We ran r2SCAN on Al₂Mg₂Zn₁₅ (R-3m) and found that its electronic density of states at the Fermi level N(EF) is 0.26 per eV per atom.
When CHfInSc₂ (P4/mmm) is calculated with r2SCAN, the shear modulus μ is 96.4 GPa, the Young's modulus (Y) is 228 GPa, the Poisson's ratio is 0.18, the theoretical density is 7.11 g/cm^3, the bulk modulus (K) is 119 GPa and the universal elastic anisotropy (AU) is 0.07.